Computed values

[DFT (r2SCAN)] O vacancy with 2 added H atoms near the amorphous Al2O3/bixbyite In2O3(001) interface, a-Al2O3 side of interface 1, d = 5.2 Å (remark: one site in one model; one charge is only metastable; the same calculation in HSE06 missed its lab check): ε(+2/0) above EV of bixbyite In2O3 = 2.96 eV